Simulation summary

[r2SCAN+rVV10] Er-doped polar orthorhombic HfO₂ (Pca2₁) with Er on 6.25% of cation sites and charge-compensating vacancies on 1.56% of O sites, Hf₃₀Er₂O₆₃ SQS (one configuration), (001) film strained biaxially by +2%, collective polarization reversal with role reversal of polar and spacer layers (remark: 4f levels left out): transition-state volume per cation = 34.71 Å³, computed VBM–CBM gap (at the transition state) = 3.88 eV
[r2SCAN+rVV10] Ga-doped polar orthorhombic ZrO₂ (Pca2₁) with Ga on 6.25% of cation sites and charge-compensating vacancies on 1.56% of O sites, ε = -3% (biaxial), (001) film, Zr₃₀Ga₂O₆₃ SQS supercell, uniform P reversal along the tetragonal-mediated path: transition-state volume per cation = 32.38 Å³, computed VBM–CBM gap (at the transition state) = 4.11 eV
[r2SCAN+rVV10] Be-doped polar orthorhombic HfO₂ (Pca2₁) with Be on 3.12% of cation sites and charge-compensating vacancies on 1.56% of O sites, (001) film with ε_xx = ε_yy = -2% in the film plane, one Hf₃₁BeO₆₃ SQS supercell, homogeneous reversal via space group Pbcm, O atoms traversing the cation planes: transition-state volume per cation = 31.98 Å³, computed VBM–CBM gap (at the transition state) = 3.86 eV
[r2SCAN+rVV10] antipolar o-Hf₀.₅Zr₀.₅O₂ (Pbca) with 6.25% Ba cation substitution compensated by 3.12% vacancies on the O sublattice, film constrained in plane to the (001) net of the polar phase, biaxially strained by 0%, own lowest-energy orientation, alloy modeled by one Hf₁₅Zr₁₅Ba₂O₆₂ SQS: volume per cation = 34.12 Å³, average in-plane stress (positive = tensile, negative = compressive) = 1.4 GPa
[r2SCAN+rVV10] Y-doped polar orthorhombic HfO₂ (Pca2₁) with Y on 6.25% of cation sites and charge-compensating vacancies on 1.56% of O sites, film constrained in plane to the (001) net of the polar phase, biaxially strained by +2%, own lowest-energy orientation, alloy modeled by one Hf₃₀Y₂O₆₃ SQS: volume per cation = 34.18 Å³, average in-plane stress (positive = tensile, negative = compressive) = 5.8 GPa
[r2SCAN+rVV10] polar orthorhombic HfO₂ whose cation sites are 12.5% Gd and 6.25% Si, with 3.12% of the O sites vacant to compensate, 0 GPa, one Hf₂₆Gd₄Si₂O₆₂ quasirandom supercell, lowest of the unconstrained ferroelectric switching paths found, 32 formula units (remark: the polar phase is strongly distorted; 4f levels left out): transition-state volume per cation = 34.30 Å³, computed VBM–CBM gap (at the transition state) = 4.43 eV
[r2SCAN+rVV10] Hf₀.₅Zr₀.₅O₂ (polar orthorhombic, No. 29) doped with Ge and Ti on 3.12% and 3.12% of the cation sites respectively, 0 GPa, one Hf₁₅Zr₁₅GeTiO₆₄ quasirandom supercell, spatially uniform +P to −P switching, cross-plane oxygen motion through Pbcm: transition-state volume per cation = 32.38 Å³, computed VBM–CBM gap (at the transition state) = 3.56 eV
[r2SCAN+rVV10] Ce-substituted Pca2₁ Hf₀.₅Zr₀.₅O₂, 12.5% of cation sites, ε = 0% (biaxial), (111) film, Hf₁₄Zr₁₄Ce₄O₆₄ SQS supercell, uniform P reversal along the tetragonal-mediated path: transition-state volume per cation = 34.39 Å³, computed VBM–CBM gap (at the transition state) = 2.52 eV
[r2SCAN+rVV10] wurtzite AlN with B on 8.33% of the cation sites and Y on 8.33% of the cation sites, stress-free, one quasi-random Al40B4Y4N48 cell, lowest unconstrained path found for polarization reversal in 48 formula units: transition-state volume per cation = 21.38 Å³, (c/a)_TS = 1.601, computed VBM–CBM gap (at the transition state) = 3.33 eV
[r2SCAN+rVV10] layered hexagonal (held flat) ZnO with Ga on 8.33% of the cation sites and compensating vacancies on 4.17% of the cation sites, stress-free, one quasi-random Zn42Ga4O48 cell: volume per cation = 22.23 Å³, c/a ratio = 1.297
[r2SCAN+rVV10] rock salt ZnO with Li on 8.33% of the cation sites and B on 8.33% of the cation sites, stress-free, one quasi-random Zn40Li4B4O48 cell: volume per cation = 19.19 Å³
[r2SCAN+rVV10] wurtzite Al₀.₇₅Sc₀.₂₅N with zirconium substituted on 6.25% of cation sites and a compensating cation-vacancy concentration of 2.08% of cation sites, film orientation (0001), biaxial strain -3%, one Al₃₂Sc₁₂Zr₃N₄₈ SQS, switching path: uniform, via layered hexagonal: transition-state volume per cation = 20.62 Å³, (c/a)_TS = 1.484, computed VBM–CBM gap (at the transition state) = 2.14 eV
[r2SCAN+rVV10] Pca2₁ HfO₂:C (1.56% anion-site substitution, 1.56% of O sites vacant for charge compensation), zero stress, Hf₃₂CO₆₂ supercell, homogeneous switching via Pbcm with O atoms crossing the cation planes: transition-state volume per cation = 32.57 Å³, computed VBM–CBM gap (at the transition state) = 2.10 eV
[r2SCAN+rVV10] ZrO₂ (polar orthorhombic, No. 29) doped with Ba and W on 6.25% and 6.25% of the cation sites respectively, 0 GPa, one Zr₂₈Ba₂W₂O₆₄ quasirandom supercell, spatially uniform +P to −P switching, tetragonal pathway (remark: the tetragonal structure is distorted): transition-state volume per cation = 35.22 Å³, computed VBM–CBM gap (at the transition state) = 3.12 eV
[r2SCAN+rVV10] Gd-doped polar orthorhombic HfO₂ (Pca2₁) with Gd on 12.5% of cation sites and charge-compensating vacancies on 3.12% of O sites, ε = -2% (biaxial), (001) film, Hf₂₈Gd₄O₆₂ SQS supercell, uniform P reversal along the tetragonal-mediated path (remark: 4f levels left out): transition-state volume per cation = 33.04 Å³, computed VBM–CBM gap (at the transition state) = 4.48 eV
[r2SCAN+rVV10] polar orthorhombic (Pca21) HfO2 with Ba on 3.12% of the cation sites and W on 3.12% of the cation sites, stress-free, one quasi-random Hf30BaWO64 cell, uniform polarization reversal with oxygen crossing the cation planes, through Pbcm: transition-state volume per cation = 32.93 Å³, computed VBM–CBM gap (at the transition state) = 2.55 eV
[r2SCAN+rVV10] ZrO₂ (polar orthorhombic, No. 29) doped with Sc and W on 12.5% and 6.25% of the cation sites respectively, 0 GPa, one Zr₂₆Sc₄W₂O₆₄ quasirandom supercell, lowest of the unconstrained ferroelectric switching paths found, 32 formula units: transition-state volume per cation = 33.93 Å³, computed VBM–CBM gap (at the transition state) = 3.04 eV
[r2SCAN+rVV10] antipolar o-Hf₀.₅Zr₀.₅O₂ (Pbca) with 3.12% Sr cation substitution compensated by 1.56% vacancies on the O sublattice, film constrained in plane to the (001) net of the polar phase, biaxially strained by +1%, own lowest-energy orientation, alloy modeled by one Zr₁₆Hf₁₅SrO₆₃ SQS: volume per cation = 33.80 Å³, average in-plane stress (positive = tensile, negative = compressive) = 2.4 GPa
[r2SCAN+rVV10] zinc blende GaN with Ca on 4.17% of the cation sites and Sn on 4.17% of the cation sites, stress-free, one quasi-random Ga44Ca2Sn2N48 cell: volume per cation = 23.36 Å³
[r2SCAN+rVV10] ZrO₂ (polar orthorhombic, No. 29) doped with Zn and W on 6.25% and 6.25% of the cation sites respectively, zero stress, single Zr₂₈Zn₂W₂O₆₄ SQS cell, homogeneous polarization switching with polar and spacer layers interchanged (remark: the band's highest image may be no saddle; another path to the same state is lower): transition-state volume per cation = 36.23 Å³, computed VBM–CBM gap (at the transition state) = 3.09 eV
[r2SCAN+rVV10] HfO₂ (polar orthorhombic, No. 29) doped with Y and W on 6.25% and 3.12% of the cation sites respectively, 0 GPa, one Hf₂₉Y₂WO₆₄ quasirandom supercell, spatially uniform +P to −P switching, tetragonal pathway: transition-state volume per cation = 33.41 Å³, computed VBM–CBM gap (at the transition state) = 3.11 eV
[r2SCAN+rVV10] Hf₀.₅Zr₀.₅O₂ in the centrosymmetric orthorhombic Pbcn structure with scandium substituting for 3.12% of the cations and fluorine for 1.56% of the anions, relaxed lattice parameters and positions (zero stress), one Zr₁₆Hf₁₅ScO₆₃F SQS, no configurational averaging: volume per cation = 36.67 Å³
[r2SCAN+rVV10] antipolar o-HfO₂ (Pbca) with 6.25% La cation substitution compensated by 1.56% vacancies on the O sublattice, film constrained in plane to the (111) net of the polar phase, biaxially strained by +1%, own lowest-energy orientation, alloy modeled by one Hf₃₀La₂O₆₃ SQS: volume per cation = 33.93 Å³, average in-plane stress (positive = tensile, negative = compressive) = 3.7 GPa
[r2SCAN+rVV10] antipolar orthorhombic (Pbca) Hf0.5Zr0.5O2 with Zn on 3.12% of the cation sites and compensating vacancies on 1.56% of the O sites, clamped to the polar phase's (111) plane at +2% biaxial strain, in its own lowest orientation, one quasi-random Zr16Hf15ZnO63 cell: volume per cation = 34.22 Å³, average in-plane stress (positive = tensile, negative = compressive) = 8.4 GPa
[r2SCAN+rVV10] ZrO₂ (polar orthorhombic, No. 29) doped with Sc on 3.12% of cation sites and H on 1.56% of anion sites, zero stress, single Zr₃₁ScO₆₃H SQS cell, homogeneous polarization switching with polar and spacer layers interchanged (remark: the band's highest image may be no saddle; another path to the same state is lower): transition-state volume per cation = 36.71 Å³, computed VBM–CBM gap (at the transition state) = 4.86 eV
[r2SCAN+rVV10] Ca-Nb codoped zincblende GaN with 33.3% and 16.7% of the cations replaced, respectively, relaxed lattice parameters and positions (zero stress), one Ga₂₄Ca₁₆Nb₈N₄₈ SQS, no configurational averaging: volume per cation = 27.55 Å³
[r2SCAN+rVV10] antipolar o-HfO₂ (Pbca) with 3.12% of cation sites occupied by Sr and 6.25% by Nb, relaxed lattice parameters and positions (zero stress), one Hf₂₉Nb₂SrO₆₄ SQS, no configurational averaging: volume per cation = 33.05 Å³
[r2SCAN+rVV10] polar orthorhombic (Pca21) ZrO2 with uncompensated vacancies on 1.56% of the O sites, (111) film at +2% biaxial strain, Zr32O63 cell, uniform polarization reversal with oxygen crossing the cation planes, through Pbcm: transition-state volume per cation = 33.93 Å³, computed VBM–CBM gap (at the transition state) = 1.96 eV
[r2SCAN+rVV10] HfO₂ (polar orthorhombic, No. 29) doped with Al and Mo on 6.25% and 3.12% of the cation sites respectively, 0 GPa, one Hf₂₉Al₂MoO₆₄ quasirandom supercell, spatially uniform +P to −P switching, tetragonal pathway (remark: the tetragonal structure is distorted): transition-state volume per cation = 33.20 Å³, computed VBM–CBM gap (at the transition state) = 2.42 eV
[r2SCAN+rVV10] Sr-doped polar orthorhombic ZrO₂ (Pca2₁) with Sr on 6.25% of cation sites and charge-compensating vacancies on 3.12% of O sites, (001) film, equibiaxial strain -2%, one SQS realization (Zr₃₀Sr₂O₆₂), lowest unconstrained path found for polarization switching in 32 f.u.: transition-state volume per cation = 33.49 Å³, computed VBM–CBM gap (at the transition state) = 4.01 eV
[r2SCAN+rVV10] polar orthorhombic (Pca21) Hf0.5Zr0.5O2 with Er on 6.25% of the cation sites and compensating vacancies on 1.56% of the O sites, (001) film at 0% biaxial strain, one quasi-random Hf15Zr15Er2O63 cell, uniform polarization reversal with oxygen crossing the cation planes, through Pbcm (remark: 4f levels left out): transition-state volume per cation = 33.10 Å³, computed VBM–CBM gap (at the transition state) = 3.81 eV
[r2SCAN+rVV10] Sc-doped polar orthorhombic Hf₀.₅Zr₀.₅O₂ (Pca2₁) with Sc on 12.5% of cation sites and charge-compensating vacancies on 3.12% of O sites, (111) film, equibiaxial strain 0%, one SQS realization (Hf₁₄Zr₁₄Sc₄O₆₂), lowest unconstrained path found for polarization switching in 32 f.u.: transition-state volume per cation = 33.29 Å³, computed VBM–CBM gap (at the transition state) = 4.27 eV